{"compound": "cubic AgSc₅S₈", "space_group": "F4̄3m", "method": "DFT (r2SCAN)", "F_vib(50 K) [meV/atom]": 40, "F_vib(100 K) [meV/atom]": 37, "F_vib(200 K) [meV/atom]": 22, "F_vib(298 K) [meV/atom]": -2, "F_vib(600 K) [meV/atom]": -119, "F_vib(1000 K) [meV/atom]": -333}
{"compound": "trigonal La₆Cu₆O₁₇", "space_group": "P312", "method": "DFT (r2SCAN)", "F_vib(50 K) [meV/atom]": 56, "F_vib(100 K) [meV/atom]": 54, "F_vib(200 K) [meV/atom]": 43, "F_vib(298 K) [meV/atom]": 23, "F_vib(600 K) [meV/atom]": -75, "F_vib(1000 K) [meV/atom]": -261}
{"compound": "tetragonal Ag₂FeGeS₄", "space_group": "I4̄", "method": "DFT (r2SCAN)", "F_vib(50 K) [meV/atom]": 34, "F_vib(100 K) [meV/atom]": 29, "F_vib(200 K) [meV/atom]": 8, "F_vib(298 K) [meV/atom]": -22, "F_vib(600 K) [meV/atom]": -159, "F_vib(1000 K) [meV/atom]": -399}
{"compound": "triclinic RuP₃O₉", "space_group": "P1̄", "method": "DFT (r2SCAN)", "F_vib(50 K) [meV/atom]": 101, "F_vib(100 K) [meV/atom]": 99, "F_vib(200 K) [meV/atom]": 93, "F_vib(298 K) [meV/atom]": 81, "F_vib(600 K) [meV/atom]": 14, "F_vib(1000 K) [meV/atom]": -125}
{"compound": "trigonal CaAg₂S₂", "space_group": "P3̄m1", "method": "DFT (r2SCAN)", "F_vib(50 K) [meV/atom]": 26, "F_vib(100 K) [meV/atom]": 20, "F_vib(200 K) [meV/atom]": -4, "F_vib(298 K) [meV/atom]": -39, "F_vib(600 K) [meV/atom]": -190, "F_vib(1000 K) [meV/atom]": -450}
{"compound": "orthorhombic Cs₂AgNbSe₄", "space_group": "Fddd", "method": "r2SCAN+rVV10", "F_vib(50 K) [meV/atom]": 20, "F_vib(100 K) [meV/atom]": 11, "F_vib(200 K) [meV/atom]": -20, "F_vib(298 K) [meV/atom]": -63, "F_vib(600 K) [meV/atom]": -237, "F_vib(1000 K) [meV/atom]": -528}
{"compound": "tetragonal Ba₃Si₄", "space_group": "P4₂/mnm", "method": "DFT (r2SCAN)", "F_vib(50 K) [meV/atom]": 30, "F_vib(100 K) [meV/atom]": 25, "F_vib(200 K) [meV/atom]": 3, "F_vib(298 K) [meV/atom]": -31, "F_vib(600 K) [meV/atom]": -175, "F_vib(1000 K) [meV/atom]": -425}
{"compound": "monoclinic Sc₂O₂(SeO₃)", "space_group": "P2₁/c", "method": "DFT (r2SCAN)", "F_vib(50 K) [meV/atom]": 69, "F_vib(100 K) [meV/atom]": 68, "F_vib(200 K) [meV/atom]": 60, "F_vib(298 K) [meV/atom]": 44, "F_vib(600 K) [meV/atom]": -39, "F_vib(1000 K) [meV/atom]": -204}
{"compound": "monoclinic CaLaMnMoO₆", "space_group": "Pc", "method": "r2SCAN+U", "F_vib(50 K) [meV/atom]": 57, "F_vib(100 K) [meV/atom]": 55, "F_vib(200 K) [meV/atom]": 45, "F_vib(298 K) [meV/atom]": 26, "F_vib(600 K) [meV/atom]": -70, "F_vib(1000 K) [meV/atom]": -253}
{"compound": "monoclinic YNbO₄", "space_group": "P2/c", "method": "DFT (r2SCAN)", "F_vib(50 K) [meV/atom]": 69, "F_vib(100 K) [meV/atom]": 68, "F_vib(200 K) [meV/atom]": 60, "F_vib(298 K) [meV/atom]": 44, "F_vib(600 K) [meV/atom]": -38, "F_vib(1000 K) [meV/atom]": -202}
{"compound": "rhombohedral RbLaS₂", "space_group": "R3̄m", "method": "r2SCAN+rVV10", "F_vib(50 K) [meV/atom]": 26, "F_vib(100 K) [meV/atom]": 21, "F_vib(200 K) [meV/atom]": -1, "F_vib(298 K) [meV/atom]": -35, "F_vib(600 K) [meV/atom]": -181, "F_vib(1000 K) [meV/atom]": -435}
{"compound": "Ag7In", "space_group": "Fm-3m", "method": "DFT (r2SCAN)", "F_vib(50 K) [meV/atom]": 18, "F_vib(100 K) [meV/atom]": 11, "F_vib(200 K) [meV/atom]": -18, "F_vib(298 K) [meV/atom]": -59, "F_vib(600 K) [meV/atom]": -228, "F_vib(1000 K) [meV/atom]": -512}